Simulation summary

With the study of doping limits (r2SCAN, against HSE06's band edges), we obtain for Nb2TiZnO8 (P2, monoclinic) a lowest Fermi level attainable by p-type doping, referenced to the VBM of 2.39 eV.

Calculations on Hg2BeTe3 (Cc) with the study of doping limits (r2SCAN+rVV10, against HSE06's band edges) yield a lowest Fermi level attainable by p-type doping, referenced to the VBM of -0.44 eV and an n-type Fermi-level pinning position below the conduction band edge of 0.33 eV.

Calculations on rhombohedral KNbO3 (R3m) with the study of doping limits (r2SCAN, against HSE06's band edges) yield a lowest Fermi level attainable by p-type doping, referenced to the VBM of 1.13 eV and an n-type Fermi-level pinning position below the conduction band edge of -0.94 eV.

With the study of doping limits (r2SCAN+rVV10, against HSE06's band edges), we obtain for GaAlSb2 (I-42d) a lowest Fermi level attainable by p-type doping, referenced to the VBM of -0.66 eV and an n-type Fermi-level pinning position below the conduction band edge of 0.09 eV.

With the study of doping limits (r2SCAN, against HSE06's band edges), we obtain for GaSc3O6 (R-3, rhombohedral) a lowest Fermi level attainable by p-type doping, referenced to the VBM of 0.97 eV.

With the study of doping limits (r2SCAN, against HSE06's band edges), we obtain for Mg3WO6 (P21/c) a lowest Fermi level attainable by p-type doping, referenced to the VBM of 2.09 eV.

Calculations on calcite-type GaBO3 (R-3c) with the study of doping limits (r2SCAN, against HSE06's band edges) yield a lowest Fermi level attainable by p-type doping, referenced to the VBM of 1.11 eV and an n-type Fermi-level pinning position below the conduction band edge of 0.47 eV.

With the study of doping limits (r2SCAN+rVV10, against HSE06's band edges), we obtain for In4CdSb4S (Cm, monoclinic) a lowest Fermi level attainable by p-type doping, referenced to the VBM of -0.06 eV and an n-type Fermi-level pinning position below the conduction band edge of -0.30 eV.

Calculations on Tl2S5 (P212121) with the study of doping limits (r2SCAN+rVV10, against HSE06's band edges) yield a lowest Fermi level attainable by p-type doping, referenced to the VBM of 0.15 eV.

With the study of doping limits (r2SCAN+rVV10, against HSE06's band edges), we obtain for ZnMgSeS (Pna2_1, orthorhombic) a lowest Fermi level attainable by p-type doping, referenced to the VBM of 0.00 eV and an n-type Fermi-level pinning position below the conduction band edge of 0.16 eV.

With the study of doping limits (r2SCAN, against HSE06's band edges), we obtain for Ag2MgGeTe4 (I-4) a lowest Fermi level attainable by p-type doping, referenced to the VBM of 0.10 eV and an n-type Fermi-level pinning position below the conduction band edge of 0.437 eV.

Calculations on BiCaS2F (P4/nmm, tetragonal) with the study of doping limits (r2SCAN+rVV10, against HSE06's band edges) yield a lowest Fermi level attainable by p-type doping, referenced to the VBM of -0.07 eV and an n-type Fermi-level pinning position below the conduction band edge of -0.20 eV.

Calculations on KLaSi(CN2)4 (P21212) with the study of doping limits (r2SCAN, against HSE06's band edges) yield a lowest Fermi level attainable by p-type doping, referenced to the VBM of 2.65 eV.

With the study of doping limits (r2SCAN, against HSE06's band edges), we obtain for Ba3SnO4 (Pmn21) a lowest Fermi level attainable by p-type doping, referenced to the VBM of 0.82 eV.

Calculations on ZnGaON (Pca21) with the study of doping limits (r2SCAN+rVV10, against HSE06's band edges) yield a lowest Fermi level attainable by p-type doping, referenced to the VBM of 1.84 eV and an n-type Fermi-level pinning position below the conduction band edge of -0.33 eV.

With the study of doping limits (r2SCAN, against HSE06's band edges), we obtain for Ba3Y2WO9 (Immm) a lowest Fermi level attainable by p-type doping, referenced to the VBM of 1.47 eV.

Calculations on GaScO3 (C2/m, monoclinic) with the study of doping limits (r2SCAN, against HSE06's band edges) yield a lowest Fermi level attainable by p-type doping, referenced to the VBM of 0.84 eV and an n-type Fermi-level pinning position below the conduction band edge of 0.25 eV.

Calculations on Ag2InGaS4 (I-4) with the study of doping limits (r2SCAN, against HSE06's band edges) yield a lowest Fermi level attainable by p-type doping, referenced to the VBM of 0.11 eV, an n-type Fermi-level pinning position below the conduction band edge of 0.19 eV and a larger of the doping-limit offsets EC − E_lim(n) and E_lim(p) − EV of 0.19 eV.

With the study of doping limits (r2SCAN+rVV10, against HSE06's band edges), we obtain for Bi2SeS2 (Pnma, orthorhombic) a lowest Fermi level attainable by p-type doping, referenced to the VBM of 0.34 eV, an n-type Fermi-level pinning position below the conduction band edge of -0.04 eV and a larger of the doping-limit offsets EC − E_lim(n) and E_lim(p) − EV of 0.34 eV.

Calculations on InHgCuTe3 (I-42d, tetragonal) with the study of doping limits (r2SCAN, against HSE06's band edges) yield a lowest Fermi level attainable by p-type doping, referenced to the VBM of 0.03 eV and an n-type Fermi-level pinning position below the conduction band edge of 0.02 eV.

Calculations on Cu2Tl2GeSe4 (Ibam, orthorhombic) with the study of doping limits (r2SCAN+rVV10, against HSE06's band edges) yield a lowest Fermi level attainable by p-type doping, referenced to the VBM of 0.04 eV and an n-type Fermi-level pinning position below the conduction band edge of -0.05 eV.

Calculations on In2CdGeN4 (Pmn2_1, orthorhombic) with the study of doping limits (r2SCAN, against HSE06's band edges) yield a lowest Fermi level attainable by p-type doping, referenced to the VBM of 2.20 eV and an n-type Fermi-level pinning position below the conduction band edge of -1.67 eV.

With the study of doping limits (r2SCAN, against HSE06's band edges), we obtain for chalcopyrite AlCuSe2 a lowest Fermi level attainable by p-type doping, referenced to the VBM of -0.29 eV, an n-type Fermi-level pinning position below the conduction band edge of 1.14 eV and a lower of the two doping limits, each measured into the gap from its band edge of -0.29 eV.

With the study of doping limits (r2SCAN, against HSE06's band edges), we obtain for SnCu2Se2S (Cmc2_1, orthorhombic) a lowest Fermi level attainable by p-type doping, referenced to the VBM of -0.69 eV.